Computed values

Q: What does EAM (force field) give for Pt2Ag7 (space group P-62m)?
A: The isotropic shear modulus μ (Hill approximation) is 36.17 GPa, the Young's modulus E in the Hill approximation is 98.74 GPa, the second-order elastic constant C11 is 176.0 GPa, the second-order elastic constant C12 is 95.65 GPa, the second-order elastic constant C13 is 82.09 GPa and the second-order elastic constant C33 is 228.0 GPa.

Q: What does PET-MAD-S 1.6 (machine-learned potential) give for ordered ScTe0.125Se0.875 (space group C2/m)?
A: The isotropic shear modulus μ (Hill approximation) is 48.06 GPa, the Young's modulus E in the Hill approximation is 121.5 GPa, the highest Γ-point phonon frequency of the simulation cell is 261.4 cm-1, the enthalpy of mixing ΔH_mix from the P63/mmc end members ScTe and ScSe is 21.62 meV/atom, the Poisson's ratio (Voigt–Reuss–Hill average) is 0.263 and the longitudinal sound speed in the polycrystalline material is 5.396 km/s.

Q: What does rVV10 give for Br2CdI2Pb (space group C2/m)?
A: The isotropic shear modulus μ (Hill approximation) is 7.77 GPa, the Young's modulus E in the Hill approximation is 20.50 GPa and the Poisson's ratio (Voigt–Reuss–Hill average) is 0.318.

Q: What does SevenNet-l3i5+D3(BJ) (machine-learned potential) give for Ag2HgS3SnTe (space group Cm)?
A: The isotropic shear modulus μ (Hill approximation) is 9.44 GPa, the Young's modulus E in the Hill approximation is 26.20 GPa, the Poisson's ratio (Voigt–Reuss–Hill average) is 0.389, the longitudinal sound speed in the polycrystalline material is 2.917 km/s, the vt (polycrystal) is 1.246 km/s and the Debye temperature from elastic wave velocities is 141.7 K.

Q: What does MACE-MPA-0 (machine-learned potential) give for ScPdCu intermetallic (space group Cmcm)?
A: The isotropic shear modulus μ (Hill approximation) is 37.75 GPa, the Young's modulus E in the Hill approximation is 100.5 GPa, the Poisson's ratio (Voigt–Reuss–Hill average) is 0.331, the longitudinal sound speed in the polycrystalline material is 4.575 km/s, the vt (polycrystal) is 2.301 km/s and the Debye temperature from elastic wave velocities is 300.6 K.

Q: What does MACE-MPA-0 (machine-learned potential) give for ordered In0.8Ga0.2As (space group I-4)?
A: The isotropic shear modulus μ (Hill approximation) is 22.37 GPa, the Young's modulus E in the Hill approximation is 58.96 GPa, the second-order elastic constant C11 is 77.87 GPa, the second-order elastic constant C12 is 38.39 GPa, the second-order elastic constant C13 is 45.62 GPa and the second-order elastic constant C33 is 71.43 GPa.

Q: What does HSE give for potassium gold arsenide (K3Au3As2) (space group R-3m)?
A: The isotropic shear modulus μ (Hill approximation) is 8.82 GPa, the Young's modulus E in the Hill approximation is 23.51 GPa, the second-order elastic constant C11 is 35.39 GPa, the second-order elastic constant C12 is 11.12 GPa, the second-order elastic constant C13 is 18.27 GPa and the second-order elastic constant C33 is 51.14 GPa.

Q: What does GGA-PBEsol give for AlIn2NP2 (space group Imm2)?
A: The isotropic shear modulus μ (Hill approximation) is 39.02 GPa, the Young's modulus E in the Hill approximation is 102.4 GPa, the Poisson's ratio (Voigt–Reuss–Hill average) is 0.313, the Vickers hardness (empirical model) is 5.892 GPa, the longitudinal sound speed in the polycrystalline material is 5.514 km/s and the vt (polycrystal) is 2.879 km/s.

Task: estimate the PET-OMat-S (machine-learned potential) result for MgPt4Zn2Ge (space group P4/mmm).
Answer: isotropic shear modulus μ (Hill approximation) 51.57 GPa, Young's modulus E in the Hill approximation 139.1 GPa, second-order elastic constant C11 205.2 GPa, second-order elastic constant C12 125.5 GPa, second-order elastic constant C13 126.5 GPa and second-order elastic constant C33 208.2 GPa

Task: estimate the SevenNet-l3i5+D3(BJ) (machine-learned potential) result for Cd2Cu4S5Si2Te3 (space group Pm).
Answer: isotropic shear modulus μ (Hill approximation) 16.83 GPa, Young's modulus E in the Hill approximation 46.44 GPa, highest Γ-point phonon frequency of the simulation cell 482.2 cm-1, enthalpy of mixing ΔH_mix from the Pmn21 end members Cu2CdSiS4 and Cu2CdSiTe4 49.62 meV/atom, Poisson's ratio (Voigt–Reuss–Hill average) 0.380 and longitudinal sound speed in the polycrystalline material 4.101 km/s

Task: estimate the PET-OMAD-S (machine-learned potential) result for strontium yttrium selenide (SrY4Se5) (space group R-3m).
Answer: isotropic shear modulus μ (Hill approximation) 30.49 GPa, Young's modulus E in the Hill approximation 80.28 GPa, second-order elastic constant C11 112.5 GPa, second-order elastic constant C12 43.94 GPa, second-order elastic constant C13 61.17 GPa and second-order elastic constant C33 97.89 GPa

Task: estimate the PET-OMat-S (machine-learned potential) result for LiInMn4Rh6 intermetallic (space group I4/mmm).
Answer: isotropic shear modulus μ (Hill approximation) 65.90 GPa, Young's modulus E in the Hill approximation 171.9 GPa, highest Γ-point phonon frequency of the simulation cell 363.8 cm-1, enthalpy of mixing ΔH_mix from the P4/mmm end members InMn2Rh3 and LiMn2Rh3 -20.21 meV/atom, Poisson's ratio (Voigt–Reuss–Hill average) 0.304 and longitudinal sound speed in the polycrystalline material 5.017 km/s

Task: estimate the MACE-MPA-0 (machine-learned potential) result for zinc tantalum niobium nitride (ZnTaNbN4) (space group Imma).
Answer: isotropic shear modulus μ (Hill approximation) 87.22 GPa, Young's modulus E in the Hill approximation 226.2 GPa, highest Γ-point phonon frequency of the simulation cell 660.4 cm-1, Poisson's ratio (Voigt–Reuss–Hill average) 0.297, longitudinal sound speed in the polycrystalline material 6.231 km/s and vt (polycrystal) 3.350 km/s

Q: What does MACE-MPA-0 (machine-learned potential) give for iron aluminum gallium boride (Fe6AlGaB) (space group P-6)?
A: The isotropic shear modulus μ (Hill approximation) is 68.10 GPa, the Young's modulus E in the Hill approximation is 179.2 GPa, the highest Γ-point phonon frequency of the simulation cell is 546.4 cm-1, the Poisson's ratio (Voigt–Reuss–Hill average) is 0.316, the longitudinal sound speed in the polycrystalline material is 5.957 km/s and the vt (polycrystal) is 3.090 km/s.

Task: estimate the GGA-PBEsol result for strontium magnesium fluoride (SrMg2F6) (space group P-31m).
Answer: isotropic shear modulus μ (Hill approximation) 32.15 GPa, Young's modulus E in the Hill approximation 83.83 GPa, second-order elastic constant C11 120.6 GPa, second-order elastic constant C12 54.41 GPa and second-order elastic constant C13 52.50 GPa

Task: estimate the PET-MAD-S 1.6 (machine-learned potential) result for Ca2Mg3InZn8 intermetallic (space group P-4m2).
Answer: isotropic shear modulus μ (Hill approximation) 24.37 GPa, Young's modulus E in the Hill approximation 63.34 GPa, highest Γ-point phonon frequency of the simulation cell 371.2 cm-1, enthalpy of mixing ΔH_mix from the I4/mmm end members CaMg2Zn4 and CaIn2Zn4 -29.21 meV/atom, Poisson's ratio (Voigt–Reuss–Hill average) 0.300 and longitudinal sound speed in the polycrystalline material 4.149 km/s

Q: What does GGA-PBEsol give for Rb4Cd2PbSn (space group Amm2)?
A: The isotropic shear modulus μ (Hill approximation) is 6.89 GPa, the Young's modulus E in the Hill approximation is 17.62 GPa, the highest Γ-point phonon frequency of the simulation cell is 176.6 cm-1, the Poisson's ratio (Voigt–Reuss–Hill average) is 0.279, the longitudinal sound speed in the polycrystalline material is 2.217 km/s and the vt (polycrystal) is 1.228 km/s.

Q: What does PET-MAD-S 1.6 (machine-learned potential) give for Pd4CuIn intermetallic (space group C2/m)?
A: The isotropic shear modulus μ (Hill approximation) is 41.54 GPa, the Young's modulus E in the Hill approximation is 113.5 GPa, the Poisson's ratio (Voigt–Reuss–Hill average) is 0.366, the longitudinal sound speed in the polycrystalline material is 4.223 km/s, the vt (polycrystal) is 1.942 km/s and the Debye temperature from elastic wave velocities is 263.1 K.

Q: What does PET-OMat-S (machine-learned potential) give for Cd2Pb2S5Sn4Te3 (space group Cm)?
A: The isotropic shear modulus μ (Hill approximation) is 12.10 GPa, the Young's modulus E in the Hill approximation is 32.09 GPa, the highest Γ-point phonon frequency of the simulation cell is 221.2 cm-1, the enthalpy of mixing ΔH_mix from the Imma end members PbCdSn2Te4 and PbCdSn2S4 is 0.035 meV/atom, the Poisson's ratio (Voigt–Reuss–Hill average) is 0.326 and the longitudinal sound speed in the polycrystalline material is 2.803 km/s.

Q: What does Stillinger-Weber (force field) give for ordered ZnSe0.25Te0.75 (space group Cm)?
A: The isotropic shear modulus μ (Hill approximation) is 25.88 GPa, the Young's modulus E in the Hill approximation is 68.53 GPa, the Poisson's ratio (Voigt–Reuss–Hill average) is 0.324, the longitudinal sound speed in the polycrystalline material is 4.220 km/s, the vt (polycrystal) is 2.153 km/s and the Debye temperature from elastic wave velocities is 239.7 K.

Task: estimate the SevenNet-0 (machine-learned potential) result for Y3NiIn3Sn2 intermetallic (space group P-62m).
Answer: isotropic shear modulus μ (Hill approximation) 9.88 GPa, Young's modulus E in the Hill approximation 28.02 GPa, second-order elastic constant C11 61.60 GPa, second-order elastic constant C12 51.52 GPa, second-order elastic constant C13 50.45 GPa and second-order elastic constant C33 89.20 GPa

Task: estimate the MACE-MPA-0 (machine-learned potential) result for lead strontium calcium telluride (Pb2SrCaTe4) (space group P2/m).
Answer: isotropic shear modulus μ (Hill approximation) 21.38 GPa, Young's modulus E in the Hill approximation 53.46 GPa, highest Γ-point phonon frequency of the simulation cell 149.2 cm-1, Poisson's ratio (Voigt–Reuss–Hill average) 0.250, longitudinal sound speed in the polycrystalline material 3.239 km/s and vt (polycrystal) 1.869 km/s

Q: What does PET-MAD-S 1.6 (machine-learned potential) give for La2IrPd (space group P21/m)?
A: The isotropic shear modulus μ (Hill approximation) is 18.08 GPa, the Young's modulus E in the Hill approximation is 50.18 GPa, the Poisson's ratio (Voigt–Reuss–Hill average) is 0.388, the longitudinal sound speed in the polycrystalline material is 3.150 km/s, the vt (polycrystal) is 1.349 km/s and the Debye temperature from elastic wave velocities is 157.2 K.

Q: What does PET-OMat-S (machine-learned potential) give for lanthanum gold germanide (LaAu3Ge) (space group Cm)?
A: The isotropic shear modulus μ (Hill approximation) is 16.51 GPa, the Young's modulus E in the Hill approximation is 46.55 GPa, the Poisson's ratio (Voigt–Reuss–Hill average) is 0.410, the longitudinal sound speed in the polycrystalline material is 2.984 km/s, the vt (polycrystal) is 1.166 km/s and the Debye temperature from elastic wave velocities is 140.5 K.